First-principles data

Q: What does r²SCAN give for Ru2SbAs3 in Pm (300 K)?
A: The frequency below which heat is carried in 100 nm grains (50%) is 122 cm-1 and the frequency below which heat is carried in 100 nm grains (90%) is 198 cm-1.

Task: estimate the HSE06+SOC result for electron transport in Cu2ZnSnTeSe3 in Cm.
Answer: Seebeck coefficient at 600 K (doping 1e+18 per cm³) -367 μV/K, Seebeck coefficient at 600 K (doping 1e+19 per cm³) -205 μV/K and Seebeck coefficient at 600 K (doping 1e+20 per cm³) -95 μV/K

Q: What does r2SCAN+U give for CrVO3 (chromium vanadium oxide) in R-3 (remark: without LO-TO splitting)?
A: The highest zone-center phonon is 668 cm⁻¹.

Q: What does HSE06 give for SrMn(SeO3)2 in P2_1/c?
A: The electronic permittivity is 2.97, the refractive index is 1.72, the birefringence is 0.038, the reflectance below the gap is 0.071 and the electronic polarisability is 15.1 Å³ per formula unit.

Q: What does r2SCAN+rVV10 give for Ba4SrTe5 (barium strontium telluride) in R-3m (600 K)?
A: The lattice thermal conductivity is 2.8 W/(m K), the isotopically pure lattice thermal conductivity is 2.8 W/(m K), the lattice thermal conductivity in 100 nm grains is 2.3 W/(m K), the lattice thermal diffusivity is 2.8 mm²/s, the isochoric heat capacity is 0.98 MJ/(m³ K) and the heat capacity weighted anharmonic linewidth percent of frequency is 2.4.

Q: What does r²SCAN give for BaYAgO3 (barium yttrium silver oxide) in P2_1/m (300 K)?
A: The frequency below which heat is carried (50%) is 38 cm-1 and the frequency below which heat is carried (90%) is 169 cm-1.

Q: What does r2SCAN+rVV10 give for Mg(H2PO4)2·2H2O in P2_1/c?
A: The mean on site force constant (Mg) is 163 N/m, the mean on site force constant (H) is 230 N/m, the mean on site force constant (P) is 1068 N/m and the mean on site force constant (O) is 448 N/m.

Task: estimate the r²SCAN result for sodium hexafluorogallate (Na3GaF6) in P2_1/c.
Answer: rms displacement at 298 K (Na, a) 0.124 Å, rms displacement at 298 K (Na, b) 0.114 Å, rms displacement at 298 K (Na, c) 0.138 Å, rms displacement at 298 K (Ga, a) 0.087 Å, rms displacement at 298 K (Ga, b) 0.082 Å and rms displacement at 298 K (Ga, c) 0.088 Å

Task: estimate the r²SCAN result for Lu2MgS4 in Fd-3m (remark: without LO-TO splitting).
Answer: highest zone-center phonon 346 cm⁻¹

Task: estimate the r2SCAN+SOC result for hole carriers in CuHgInTe3 (copper mercury indium telluride) in Cm (remark: The undoped crystal's own electrons and holes change the coefficient by 10 μV/K or more up to 10¹⁹ per cm³ at 300 K, up to 10¹⁹ at 600 K and up to 10²⁰ at 900 K, and the second set's often at heavier doping and lower temperature too. Those values, of which some even have their sign reversed, hang on the gap, and on giving electrons and holes the same relaxation time. r2SCAN usually makes a gap too narrow. HSE06 gives these bands a gap of 0.34 eV).
Answer: Seebeck coefficient at 300 K (doping 1e+18 per cm³) -5 μV/K, Seebeck coefficient at 300 K (doping 1e+19 per cm³) 186 μV/K, Seebeck coefficient at 300 K (doping 1e+20 per cm³) 93 μV/K and Seebeck coefficient at 300 K (doping 1e+21 per cm³) 31 μV/K

Q: What does r2SCAN+SOC give for hole carriers in K3BAs2 in C2/c?
A: The Seebeck coefficient at 900 K (doping 1e+18 per cm³) is 711 μV/K, the Seebeck coefficient at 900 K (doping 1e+19 per cm³) is 513 μV/K, the Seebeck coefficient at 900 K (doping 1e+20 per cm³) is 319 μV/K and the Seebeck coefficient at 900 K (doping 1e+21 per cm³) is 147 μV/K.

Q: What does HSE06+SOC give for hole carriers in Sr6Y2Ga4O15 (strontium yttrium gallium oxide) in C2 (remark: The holes are so heavy that they may hop rather than move in bands, which the calculation assumes)?
A: The Seebeck coefficient at 600 K (doping 1e+18 per cm³) is 824 μV/K, the Seebeck coefficient at 600 K (doping 1e+19 per cm³) is 626 μV/K, the Seebeck coefficient at 600 K (doping 1e+20 per cm³) is 428 μV/K and the Seebeck coefficient at 600 K (doping 1e+21 per cm³) is 233 μV/K.

Task: estimate the r2SCAN+rVV10 result for Ag2CdSiSe3S in Cm (remark: without LO-TO splitting).
Answer: highest zone-center phonon 480 cm⁻¹

Task: estimate the r2SCAN+rVV10 result for Ba2MgBiAs (barium magnesium bismuth arsenide) in Cmc2_1 (remark: without LO-TO splitting).
Answer: highest zone-center phonon 235 cm⁻¹

Q: What does r2SCAN+rVV10 give for BaCa2P2 (barium calcium phosphide) in P-3m1?
A: The formation energy is -1.36 eV per atom.

Task: estimate the r2SCAN and r2SCAN+rVV10 result for Se in C2221.
Answer: largest Pockels coefficient 3.90 pm/V, largest n3r 81.9 pm/V and largest n3r over the permittivity along the field 10.8 pm/V

Q: What does r2SCAN+U and HSE06 give for LiCrP2O7 in P21 (remark: signs depend on the cell's orientation)?
A: The piezoelectric stress coefficient (e14) is 0.09 C/m², the piezoelectric stress coefficient (e16) is 0.11 C/m², the piezoelectric stress coefficient (e21) is 0.20 C/m², the piezoelectric stress coefficient (e22) is 0.23 C/m², the piezoelectric stress coefficient (e23) is 0.33 C/m² and the piezoelectric stress coefficient (e25) is -0.01 C/m².

Task: estimate the r2SCAN+U result for Mg2Mn2Ta2O9 (magnesium manganese tantalum oxide) in P-3c1.
Answer: mean on site force constant (Mg) 154 N/m, mean on site force constant (Mn) 134 N/m, mean on site force constant (Ta) 577 N/m and mean on site force constant (O) 218 N/m

Task: estimate the r2SCAN+U result for NaFeGe2O6 pyroxene (300 K).
Answer: frequency below which heat is carried (50%) 64 cm-1 and frequency below which heat is carried (90%) 206 cm-1

Task: estimate the r²SCAN result for ZnZrNb2O8 (zinc zirconium niobium oxide) in P2 (remark: signs depend on the cell's orientation).
Answer: ions' part of the Pockels coefficient (r43) -2.21 pm/V, ions' part of the Pockels coefficient (r63) -2.25 pm/V, ions' part of the Pockels coefficient (r22) 1.02 pm/V, ions' part of the Pockels coefficient (r61) -1.08 pm/V, ions' part of the Pockels coefficient (r41) 0.93 pm/V and ions' part of the Pockels coefficient (r12) -0.14 pm/V

Q: What does r²SCAN give for YNiB4 in I4/mmm?
A: The electron phonon coupling lambda is 0.27, the three lowest branches share of lambda is 4 %, the superconducting temperature is 0.00 K, the superconducting temperature anisotropic is 0.00 K, the Sommerfeld coefficient with phonon enhancement is 4.9 mJ/(K² mol of formula units) and the states of both spins at Fermi level is 0.27 per eV per atom.

Q: What does r2SCAN+U give for FeSc2SnO6 in P1?
A: The mean phonon frequency (Fe) is 192 cm-1, the mean phonon frequency (Sc) is 280 cm-1, the mean phonon frequency (Sn) is 207 cm-1 and the mean phonon frequency (O) is 429 cm-1.

Q: What does r²SCAN give for K5Li2EuF10 in Pnma?
A: The rms displacement at 298 K (K, a) is 0.135 Å, the rms displacement at 298 K (K, b) is 0.110 Å, the rms displacement at 298 K (K, c) is 0.126 Å, the rms displacement at 298 K (Li, a) is 0.118 Å, the rms displacement at 298 K (Li, b) is 0.108 Å and the rms displacement at 298 K (Li, c) is 0.109 Å.

Q: What does r2SCAN+rVV10 give for PuBr3-type dysprosium(III) chloride (300 K)?
A: The frequency below which heat is carried (50%) is 43 cm-1 and the frequency below which heat is carried (90%) is 123 cm-1.